First-principles data

| compound | space group | theory | remark | alloy formation enthalpy from the Fm-3m parent compounds Ba2UMnO6 and Ba2UMnS6 [meV/atom] |
|---|---|---|---|---|
| Ba2UMnS5O | I4mm | HSE06 | doubtful: it includes the strain energy of another functional's geometry | -24.20 |